First-principles data

When the (110) face of CuPt2W in P4/mmm (7.8 Å slab) is calculated with r²SCAN, the mean NN distance is 2.654 Å, the vertical distance between the film's topmost and bottommost nuclei is 5.914 Å and the shortest interatomic distance is 2.651 Å. We ran r²SCAN on the (100) face of Au8Pd2Y in C2/m (7.2 Å slab) and found that its mean NN distance is 2.738 Å, its vertical distance between the film's topmost and bottommost nuclei is 5.939 Å and its shortest interatomic distance is 2.656 Å. When the (010) face of WTa5 in Cmmm (6.9 Å slab) is calculated with r²SCAN, the mean NN distance is 2.776 Å, the vertical distance between the film's topmost and bottommost nuclei is 4.578 Å and the shortest interatomic distance is 2.740 Å. When the (11-20) face of NiPd3Co2 in P3m1 (3.9 Å slab) is calculated with r²SCAN, the mean NN distance is 2.441 Å, the vertical distance between the film's topmost and bottommost nuclei is 2.749 Å and the shortest interatomic distance is 2.245 Å. When a (100) surface slab of Sn3IrLa (ca. 10 Å thick, in the ordered crystal's own setting, outermost Sn sites occupied by Ge) is calculated with GGA-PBEsol, the mean NN distance is 2.661 Å, the thickness t measured between outermost atomic centres is 7.265 Å and the shortest interatomic distance between a substituted site and the remainder of the film is 2.366 Å. We ran GGA-PBEsol on the (010) face of Bi3PS3 in P21/m (6.1 Å slab) and found that its mean NN distance is 2.614 Å, its vertical distance between the film's topmost and bottommost nuclei is 4.025 Å and its shortest interatomic distance is 2.435 Å. When the (11-20) face of SnPb2SeTe2 in P3m1 (8.9 Å slab) is calculated with HSE06, the mean NN distance is 2.917 Å, the vertical distance between the film's topmost and bottommost nuclei is 6.972 Å and the shortest interatomic distance is 2.764 Å. We ran r²SCAN on the (010) surface of CuInGa3 in P21/m (5.8 Å film) and found that its mean NN distance is 2.523 Å, its vertical distance between the film's topmost and bottommost nuclei is 4.387 Å and its shortest interatomic distance is 2.410 Å. When the (100) surface of YIrZn in Cmcm (8.3 Å film) is calculated with r²SCAN, the mean NN distance is 2.582 Å, the vertical distance between the film's topmost and bottommost nuclei is 6.406 Å and the shortest interatomic distance is 2.525 Å. We ran GGA-PBEsol on a (001) film of ZrIr2Si (about 10 Å thick (on the ordered crystal's own axes), with Ru for the outermost Ir) and found that its mean NN distance is 2.426 Å, its thickness t measured between outermost atomic centres is 9.460 Å and its shortest interatomic distance between a substituted site and the remainder of the film is 2.296 Å. We ran GGA-PBEsol on a (10-10) film of PbSnS2 (about 8 Å thick ({211} on the underlying cubic axes), with Sr for the outermost Pb) and found that its mean NN distance is 2.667 Å, its thickness t measured between outermost atomic centres is 6.747 Å and its shortest interatomic distance between a substituted site and the remainder of the film is 2.691 Å. We ran r²SCAN on the (110) face of Sn2Au2CuAg in Cmme (10.6 Å slab) and found that its mean NN distance is 2.687 Å, its vertical distance between the film's topmost and bottommost nuclei is 8.612 Å and its shortest interatomic distance is 2.625 Å. When the (101) surface of NbV4Mn5 in P4/mmm (8.5 Å film) is calculated with r²SCAN, the mean NN distance is 2.351 Å, the vertical distance between the film's topmost and bottommost nuclei is 7.602 Å and the shortest interatomic distance is 2.212 Å. When the (100) face of TiHfSi4 in Pmma (9.0 Å slab) is calculated with r²SCAN, the mean NN distance is 2.492 Å, the vertical distance between the film's topmost and bottommost nuclei is 7.621 Å and the shortest interatomic distance is 2.351 Å. When the (010) face of CrCoP2 in Pmc21 (11.5 Å slab) is calculated with r²SCAN, the mean NN distance is 2.224 Å, the vertical distance between the film's topmost and bottommost nuclei is 10.46 Å and the shortest interatomic distance is 2.144 Å. When the (11-20) face of hexagonal perovskite CoRbCl3 (6.9 Å slab) is calculated with HSE06, the mean NN distance is 2.602 Å, the vertical distance between the film's topmost and bottommost nuclei is 6.509 Å and the shortest interatomic distance is 2.384 Å. When the (0001) surface of Ba3IrC3N3 in P63/m (8.6 Å film) is calculated with r²SCAN, the mean NN distance is 1.760 Å, the vertical distance between the film's topmost and bottommost nuclei is 5.832 Å and the shortest interatomic distance is 1.233 Å. We ran r²SCAN on the (110) face of Cd2OTe in I-42d (4.1 Å slab) and found that its mean NN distance is 2.265 Å, its vertical distance between the film's topmost and bottommost nuclei is 3.494 Å and its shortest interatomic distance is 2.101 Å. When the (110) surface of V2MoSi in Ama2 (3.8 Å film) is calculated with r²SCAN, the mean NN distance is 2.377 Å, the vertical distance between the film's topmost and bottommost nuclei is 2.398 Å and the shortest interatomic distance is 2.249 Å. When the (11-20) face of Sn2HfSc3C2 in P3m1 (6.7 Å slab) is calculated with r²SCAN, the mean NN distance is 2.357 Å, the vertical distance between the film's topmost and bottommost nuclei is 4.907 Å and the shortest interatomic distance is 2.106 Å. When the (100) face of ZnLiFrPo2 in I-4m2 (9.1 Å slab) is calculated with HSE06, the mean NN distance is 2.975 Å, the vertical distance between the film's topmost and bottommost nuclei is 7.750 Å and the shortest interatomic distance is 2.679 Å. When the (001) face of YSeO3F in P21/c (7.0 Å slab) is calculated with HSE06, the mean NN distance is 1.861 Å, the vertical distance between the film's topmost and bottommost nuclei is 7.262 Å and the shortest interatomic distance is 1.663 Å. When an ultrathin sheet of NbSe2Br2 in C2/m (thickness of 2 layers) is calculated with HSE06+D3, the mean NN distance is 2.523 Å, the thickness t measured between outermost atomic centres is 11.17 Å and the average spacing between adjacent layers is 6.832 Å. We ran HSE06 on the (010) face of Cd3Se2Te in Cc (11.4 Å slab) and found that its mean NN distance is 2.640 Å, its vertical distance between the film's topmost and bottommost nuclei is 9.773 Å and its shortest interatomic distance is 2.539 Å.